Computed values

amorphous SiC:H dielectric whose H atomic fraction is 42% (represented by Si₄₀C₄₄H₆₀), one HF molecule, at one cell's bottleneck, centred 1.68 Å from the nearest atom of the undisturbed glass, closest contact H to H 1.30 Å
functional: PBE0-D3(BJ) on r2SCAN+rVV10 geometries
remark: not checked against measurements; the glass is a bond-switching model
E_TS − E_gas for permeation (TS: highest point of the easiest path through the glass, gas: free-gas reference state): 0.31 eV
diffusion activation energy E_D (maximum along the most favourable pathway through the glass, measured from the most stable site): 0.69 eV

a-SiOC (9 at.% C, H-free, Si₄₂C₁₀O₆₄ supercell), one HCl molecule, at one cell's bottleneck, in a ring of 10 Si, 1 C and 9 O atoms, centred 2.32 Å from the nearest atom of the undisturbed glass, closest contact H to O 1.65 Å
functional: PBE0-D3(BJ) on r2SCAN+rVV10 geometries
remark: not checked against measurements; the glass is a bond-switching model; for the intact gas, which may also react with the glass; the top is approximate, as no saddle converged
E_TS − E_gas for permeation (TS: highest point of the easiest path through the glass, gas: free-gas reference state): 0.63 eV
diffusion activation energy E_D (maximum along the most favourable pathway through the glass, measured from the most stable site): 1.12 eV

organosilicate glass (SiCOH) with two methyl groups to three Si (modelled as Si27C18O45H54), one Ar atom, at one cell's bottleneck, centred 1.71 Å from the nearest atom of the undisturbed glass, closest contact Ar to H 2.58 Å
functional: r2SCAN+rVV10
remark: not checked against measurements; the glass is a bond-switching model
E_TS − E_gas for permeation (TS: highest point of the easiest path through the glass, gas: free-gas reference state): 0.01 eV
diffusion activation energy E_D (maximum along the most favourable pathway through the glass, measured from the most stable site): 0.18 eV
ZPE correction to the activation energy of permeation: 0.01 eV

hydrogenated amorphous silicon nitride (SiN:H) with 20% H (modelled as Si44N62H26), one H2 molecule, at one cell's bottleneck, in a ring of 6 Si and 6 N atoms, centred 1.72 Å from the nearest atom of the undisturbed glass, closest contact H to H 1.76 Å
functional: rev-vdW-DF2 on r2SCAN+rVV10 geometries
remark: not checked against measurements; the glass is a bond-switching model
E_TS − E_gas for permeation (TS: highest point of the easiest path through the glass, gas: free-gas reference state): 1.47 eV
diffusion activation energy E_D (maximum along the most favourable pathway through the glass, measured from the most stable site): 1.47 eV

amorphous carbon-doped silicon oxide (SiCOH) with a methyl/Si molar ratio of one third (represented by Si₃₀C₁₀O₅₅H₃₀), one H2O molecule, at one cell's bottleneck, centred 1.86 Å from the nearest atom of the undisturbed glass, closest contact H to O 1.91 Å
functional: r2SCAN+rVV10
remark: not checked against measurements; the glass is a bond-switching model
E_TS − E_gas for permeation (TS: highest point of the easiest path through the glass, gas: free-gas reference state): -0.21 eV
diffusion activation energy E_D (maximum along the most favourable pathway through the glass, measured from the most stable site): 0.35 eV
ZPE correction to the activation energy of permeation: 0.07 eV

Si₄O₅N₂ (amorphous), one CH4 molecule, at one cell's bottleneck, in a ring of 6 Si, 1 N and 5 O atoms, centred 1.97 Å from the nearest atom of the undisturbed glass, closest contact H to N 2.04 Å
functional: r2SCAN+rVV10
remark: not checked against measurements; a learned potential made the glass
E_TS − E_gas for permeation (TS: highest point of the easiest path through the glass, gas: free-gas reference state): 2.80 eV
diffusion activation energy E_D (maximum along the most favourable pathway through the glass, measured from the most stable site): 3.12 eV
ZPE correction to the activation energy of permeation: 0.19 eV

Al₃O₃N (amorphous), one H2 molecule, at one cell's bottleneck, in a ring of 4 Al and 4 O atoms, centred 1.89 Å from the nearest atom of the undisturbed glass, closest contact H to O 1.96 Å
functional: PBE0-D3(BJ) on r2SCAN+rVV10 geometries
remark: not checked against measurements; a learned potential made the glass; bonds of the glass change; for the intact gas, which may also react with the glass
E_TS − E_gas for permeation (TS: highest point of the easiest path through the glass, gas: free-gas reference state): 2.24 eV
diffusion activation energy E_D (maximum along the most favourable pathway through the glass, measured from the most stable site): 1.99 eV

hydrogenated amorphous carbon (a-C:H, 36 at.% H, C₉₆H₅₄ cell), one CH4 molecule, at one cell's bottleneck, in a ring of 28 C atoms, centred 1.35 Å from the nearest atom of the undisturbed glass, closest contact H to H 1.75 Å
functional: r2SCAN+rVV10
remark: not checked against measurements; the glass is a bond-switching model
E_TS − E_gas for permeation (TS: highest point of the easiest path through the glass, gas: free-gas reference state): 2.41 eV
diffusion activation energy E_D (maximum along the most favourable pathway through the glass, measured from the most stable site): 2.05 eV
ZPE correction to the activation energy of permeation: 0.16 eV

densified non-crystalline SiO₂, one NH3 molecule
functional: r2SCAN on r2SCAN+rVV10 geometries
remark: not checked against measurements; the glass is a bond-switching model; in some cells a lower path may be missing, or one of the path's saddles is unconfirmed, so the barrier may be too low
overall permeation barrier along the optimal minimum-energy path (MEP) through the glass, referenced to the isolated gas species (5-cell median): 1.21 eV
median diffusion barrier over 5 cells (highest point on the lowest-barrier path through the glass, relative to the lowest-energy site): 1.56 eV

amorphous SiO₂ containing one OH for every six silicon atoms (simulated as Si₃₆O₇₅H₆), one Ar atom
functional: PBE0-D3(BJ) on r2SCAN+rVV10 geometries
remark: not checked against measurements; the glass is a bond-switching model
overall permeation barrier along the optimal minimum-energy path (MEP) through the glass, referenced to the isolated gas species (5-cell median): 1.02 eV
median diffusion barrier over 5 cells (highest point on the lowest-barrier path through the glass, relative to the lowest-energy site): 1.27 eV

a-SiCN:H (39 at.% H, Si₃₆N₂₂C₂₈H₅₄), one NO molecule, at one cell's bottleneck, in a ring of 12 Si, 5 C and 7 N atoms, centred 1.37 Å from the nearest atom of the undisturbed glass, closest contact O to H 2.02 Å
functional: rev-vdW-DF2 on r2SCAN+rVV10 geometries
remark: not checked against measurements; the glass is a bond-switching model; the search can miss sites where the gas takes an electron or reacts; the top is approximate, as no saddle converged
E_TS − E_gas for permeation (TS: highest point of the easiest path through the glass, gas: free-gas reference state): 1.08 eV
diffusion activation energy E_D (maximum along the most favourable pathway through the glass, measured from the most stable site): 1.51 eV

Al₂SiO₅ (amorphous), one N2 molecule, at one cell's bottleneck, in a ring of 4 Al, 2 Si and 6 O atoms, centred 1.57 Å from the nearest atom of the undisturbed glass, closest contact N to O 2.40 Å
functional: rev-vdW-DF2 on r2SCAN+rVV10 geometries
remark: not checked against measurements; a learned potential made the glass; bonds of the glass change; a lower path may be missing
E_TS − E_gas for permeation (TS: highest point of the easiest path through the glass, gas: free-gas reference state): 3.10 eV
diffusion activation energy E_D (maximum along the most favourable pathway through the glass, measured from the most stable site): 2.90 eV

organosilica glass (SiCOH) with equimolar CH3 and Si (model composition Si₂₂C₂₂O₃₃H₆₆), one NH3 molecule, at one cell's bottleneck, centred 2.1 Å from the nearest atom of the undisturbed glass, closest contact H to H 2.14 Å
functional: PBE0-D3(BJ) on r2SCAN+rVV10 geometries
remark: not checked against measurements; the glass is a bond-switching model; the gas only turns or shifts at the saddle; one of the path's saddles is unconfirmed, so the barrier may be too low; a lower path may be missing
E_TS − E_gas for permeation (TS: highest point of the easiest path through the glass, gas: free-gas reference state): -0.02 eV
diffusion activation energy E_D (maximum along the most favourable pathway through the glass, measured from the most stable site): 0.37 eV

a-SiBCN (8 at.% H, Si₂₈B₂₄N₅₄C₈H₁₀ supercell), one Ne atom, at one cell's bottleneck, in a ring of 6 Si, 3 B, 2 C and 7 N atoms, centred 1.53 Å from the nearest atom of the undisturbed glass, closest contact Ne to H 1.89 Å
functional: r2SCAN+rVV10
remark: not checked against measurements; the glass is a bond-switching model
E_TS − E_gas for permeation (TS: highest point of the easiest path through the glass, gas: free-gas reference state): 0.39 eV
diffusion activation energy E_D (maximum along the most favourable pathway through the glass, measured from the most stable site): 0.56 eV
ZPE correction to the activation energy of permeation: 0.02 eV

Si₂N₂O (amorphous), one triplet O2 molecule, at one cell's bottleneck, centred 1.54 Å from the nearest atom of the undisturbed glass, closest contact O to N 2.22 Å
functional: rev-vdW-DF2 on r2SCAN+rVV10 geometries
remark: not checked against measurements; a learned potential made the glass; the search can miss sites where the gas takes an electron or reacts; for the intact gas, which may also react with the glass; the gas reacts beyond the saddle
E_TS − E_gas for permeation (TS: highest point of the easiest path through the glass, gas: free-gas reference state): 3.23 eV
diffusion activation energy E_D (maximum along the most favourable pathway through the glass, measured from the most stable site): 2.77 eV

Si₃N₄ (amorphous), one Ar atom, at one cell's bottleneck, centred 1.92 Å from the nearest atom of the undisturbed glass, closest contact Ar to N 2.36 Å
functional: rev-vdW-DF2 on r2SCAN+rVV10 geometries
remark: not checked against measurements; a learned potential made the glass; bonds of the glass change; the gas only turns or shifts at the saddle; counted from a lower form of the glass; a lower path may be missing
E_TS − E_gas for permeation (TS: highest point of the easiest path through the glass, gas: free-gas reference state): 7.94 eV
diffusion activation energy E_D (maximum along the most favourable pathway through the glass, measured from the most stable site): 6.45 eV